Simulation summary

With r²SCAN+U, we obtain for orthorhombic HfV$_2$O$_6$ (space group Pmn2$_1$) a max. atomic moment of 0.81 μ_B, a magnetization of 0.24 T and a min(E$_{non}$-FM) − E$_{FM}$ of 12 meV per magnetic atom.

With r²SCAN+rVV10, we obtain for rhombohedral Ni$_4$As$_3$Se$_5$ (space group R3) a max. atomic moment of 0.58 μ_B, a magnetization of 0.04 T, an absolute value of the spin polarization at E$_F$ of 3 % and a min(E$_{non}$-FM) − E$_{FM}$ of -13 meV per magnetic atom.